Simulation summary

Al2 Ga6 S5 Se2 Te1 [Cm]
functional: DFT-LDA
remark: doubtful: it includes the strain energy of another functional's geometry
alloy formation enthalpy from the P3m1 parent compounds AlGa3Te3Se and AlGa3S3Se: 16.25 meV atom⁻¹